First-principles data

| Compound | Symmetry | Case | Theory | Result |
|---|---|---|---|---|
| wurtzite AlN | P63mc | - | BLYP | lowest Γ-point phonon frequency excluding acoustic modes (imaginary reported as negative) 244.4 cm-1 |
| GeIrNb | Pnma | (001) in-plane biaxial strain of -0.75% | DFT-PBE | maximum distance from Ge to its first-shell neighbors 2.812 Å; perpendicular strain ε⊥ along the (001) normal 0.624 % |
| Ge5Si9 | Cm | - | Tersoff (force field) | G_VRH 55.15 GPa; VRH Young's modulus 137.2 GPa; Voigt-Reuss-Hill Poisson ratio ν_VRH 0.244; Vickers hardness HV from an empirical formula 8.327 GPa; longitudinal sound speed in the polycrystalline material 6.830 km s⁻¹; polycrystalline shear wave velocity 3.973 km s⁻¹ |
| Zr3GeO8 | Pmm2 | - | DFT (LDA) | effective mass of electrons 0.50 m_0 |